DFT results

compound; symmetry; method; principal EFG component Vzz at the Mn site [×10²¹ V/m²]; quadrupole asymmetry parameter for manganese; abs(CQ) for Mn [MHz]; highest Mn NQR frequency [MHz]
MnFe7(PO4)8; Pm; r2SCAN+U; 2.79; 0.49; 22.3; 6.41